Calculated properties

a Si dangling bond (backed by three C) near the interface of Al2O3 on 4H-SiC(0001), 0.9 Å into the 4H-SiC from interface 1, the Si face, (0001), of 4H-SiC against Al2O3, total charge +1, reaction: among the atoms of Si-H + H in a bond of the channel, a step that breaks C-H, Si-H and Al-O and forms O-H
functional: HSE06
remark: one path at one site in one model; a more direct path may be much lower; an end point may not be fully relaxed; more than one step, with one saddle converged; not checked against measurements
energy of the transition state relative to the neutral dangling bond alone, H2 in the gas and a hole at the valence edge of 4H-SiC: -1.06 eV